First-principles data

HSE06 on r2SCAN geometries run on amorphous In-Zn-O with In:Zn = 2:1, O atom (neighbours In at 2.10 Å (which has 6 O), Zn at 2.11 Å (5 O), In at 2.12 Å (6 O), In at 2.23 Å (4 O); 2.9 Å from the defect) at an O vacancy (charge +1; the missing O was bonded to 2 In and 1 Zn; nearest metals Zn at 2.0 Å, In at 2.0 Å, In at 2.0 Å, In at 3.6 Å and Zn at 3.6 Å) (remark: a learned potential made the glass; the structure isn't a minimum in HSE06; it may ionize in a larger cell; this form is never the stable one in HSE06) finished: net s spin on the atom (in its PAW sphere) = 0.009 electrons, net p spin on the atom (in its PAW sphere) = 0.064 electrons